Calculated properties

When the band of the wag of BH2 bonded to Si (one mode per cell) at the reacting site after the step BH3(g) → BH2* + H* (at two bonded surface atoms (bare Si and bare Si)) on otherwise H-covered Si(110) (1.3 nm² cell) is calculated with DFT (PBEsol) (remark: not checked against measurements; the product may have lower forms), the integrated IR absorption intensity per cell, polarised along the surface normal is 4.7 km/mol. We ran DFT (PBEsol) on the band of the O-H stretch of hydrogen-bonded OH bonded to Si (one mode per cell) at the reacting site before the step O-H* + (O)2HfCl2* → (O)3HfCl* + HCl (earlier: HfCl4 binds at O-H and loses Cl as HCl, then the grafted group loses Cl as HCl to another O-H) on a-SiO₂ (4.1 OH/nm²) (1.5 nm² per periodic cell) (remark: not checked against measurements; one small patch, and a learned potential made the glass; rough, from few k-points) and found that its IR intensity per cell summed over both in-plane directions is 1200 km/mol.